First-principles data

Crystal & Space group & Functional & ΔH_f [eV per atom] & lab value \\
\hline
CaCu₂O₄ & P1̄ & r²SCAN & -1.4 & - \\
zinc aluminum telluride & I4̄2m & r2SCAN+rVV10 & -0.5 & - \\
TiVO₄ & Cm & r2SCAN+rVV10 & -3.0 & - \\
LiMnVF₆ & P4₂nm & GGA-PBE & -2.7 & - \\
AlMoCl₆ & P1̄ & r2SCAN+rVV10 & -1.6 & - \\
YPdH₃ & P6̄m2 & r²SCAN & -0.5 & - \\
red lead & C2/m & r²SCAN & -1.1 & Pb3O4 (minium, tetragonal, P42/mbc): formation enthalpy = -718.4 kJ/mol (298 K) \\
CsAg₃Se₂ & C2/m & r2SCAN+rVV10 & -0.5 & - \\
Lu₂HgF₈ & Ama2 & HSE06 & -3.5 & - \\
TlAl₃Te₅ & Cmcm & r2SCAN+rVV10 & -0.5 & - \\
MnSO₃F₂ & P1̄ & r2SCAN+U & -2.0 & - \\
TlInSi2Se6 & I4/mcm & r2SCAN+rVV10 & -0.5 & - \\